Computed values

compound	case	theory	remark	result
amorphous SiO2 with 4.1 OH per 100 Å² of surface	reaction O-H* + Hf(NMe2)4 → O-Hf(NMe2)3* + HNMe2 (Hf(NMe2)4 = tetrakis(dimethylamido)hafnium) at a full inhibitor layer of octylphosphonic acid (bound by OctPO3H2 + OH* → PC8H18O3* + H2O; 4.1 per nm²), less one molecule per cell,, lateral cell area: 1.45 nm²	HSE06-D3(BJ)//r2SCAN+rVV10	not checked against measurements; an unconfirmed saddle; one patch of a glass that a learned potential made; the reference layer relaxed to a lower form; the slab has a lower form	transition-state energy relative to the separated reactants 0.68 eV; transition-state energy relative to the adsorbed state 1.50 eV
clean (111) surface of copper	reaction Ru(chd)(CO)3 → Ru(CO)3* + chd* (Ru(chd)(CO)3 = tricarbonyl(1,3-cyclohexadiene)ruthenium) at a full inhibitor layer of pyridine (bound by pyridine → C5H4N* + ½ H2; 4.7 per nm²), less one molecule per cell,, lateral cell area: 1.48 nm²	optB88-vdW//r2SCAN+rVV10	not checked against measurements; from a constrained structure, not a true saddle; the inhibitors move aside, over an unknown barrier	transition-state energy relative to the separated reactants 2.07 eV; transition-state energy relative to the adsorbed state 2.93 eV; change in transition-state energy due to the inhibitor (inhibited − uninhibited, most favorable site on each) 2.70 eV
amorphous Al2O3 (7.2 OH per nm²) after chemisorption of cyclopentadienylcobalt dicarbonyl as O-Co(CO)2* at O-H* sites with release of CpH	reaction Co(CO)2* + H2 → Co(CO)(H2)* + CO (with the co-reactant's H-H bond parted), lateral cell area: 1.11 nm²	HSE06-D3(BJ)//r2SCAN+rVV10	not checked against measurements; one patch of a glass that a learned potential made; the slab has a lower form	ΔE, separated reactants → separated products 1.36 eV
clean (110) surface of molybdenum	reaction [C6H12BO2]* + MoCl5 → Cl* + [C6H12BO2]MoCl4* at a full inhibitor layer of pinacolborane (bound by HBpin → BC6H12O2* + ½ H2; 2.6 per nm²), cell footprint 1.54 nm², gas pressure set to 10 Pa	transition-state theory on r2SCAN+rVV10	not checked against measurements; each molecule is taken to wait as the bound ion; from a constrained structure, not a true saddle; the adsorbed precursor is ionized, so this holds only at about one per cell; the top is only an upper limit; the top may be a constrained point on the way into the layer; with estimated vibrations	Arrhenius activation energy of the reaction from the adsorbed state at 400 °C 0.93 eV; log10(ν / s⁻¹) of the reaction out of the adsorbed state at 400 °C 12.4; log10 of the rate constant from the adsorbed state in s⁻¹ at 400 °C 5.4